Computed values

beta-Si₃N₄, C-for-Si substitution (CSi), charge -3, spin 1/2, about C1 symmetry, nucleus: N with 1 C at 1.45 Å and 2 Si at 1.74 Å, 1.45 Å from the atom with the most spin by PBEsol on HSE06 geometries (remark: this charge is never the stable one) → ¹⁴N Fermi contact hyperfine constant -3.63 MHz, dipolar hyperfine coupling T of ¹⁴N (A∥ = A_iso + 2T) 3.80 MHz, ¹⁴N quadrupole coupling constant e²qQ/h -2.79 MHz, atomic spin population (Voronoi partitioning) 0.083 electrons
GaN, complex of an As-for-N substitution and a N vacancy (AsN–VN), charge 0, spin 1/2, about Cs symmetry, nucleus: N with 4 Ga at 1.92 to 1.97 Å, 4.7 Å from the atom with the most spin by r2SCAN on HSE06 geometries (remark: in a test radical the isotropic part was over 25% off the all-electron value) → ¹⁴N Fermi contact hyperfine constant 31.7 MHz, dipolar hyperfine coupling T of ¹⁴N (A∥ = A_iso + 2T) 3.95 MHz
sinoite (Si₂N₂O), Cu-for-Si substitution (CuSi), charge -2, spin 1/2, about C1 symmetry, nucleus: N with 2 Si at 1.65 Å and 1 Cu at 1.96 Å, 1.96 Å from the atom with the most spin by HSE06 → ¹⁴N Fermi contact hyperfine constant 22.3 MHz, dipolar hyperfine coupling T of ¹⁴N (A∥ = A_iso + 2T) 3.30 MHz, ¹⁴N quadrupole coupling constant e²qQ/h -1.62 MHz, quadrupole asymmetry parameter 0.27, atomic spin population (Voronoi partitioning) 0.059 electrons, integrated s spin density inside the atomic PAW sphere 0.008 electrons